{"compound": "KCuBr2", "space_group": "Cmcm", "method": "r2SCAN+rVV10 shifted to the HSE06 gap", "refractive index for 589 nm light polarised parallel to the a-axis": 1.93, "refractive index at 589 nm for light polarized along b": 1.90, "refractive index at 589 nm for light polarized along c": 1.90}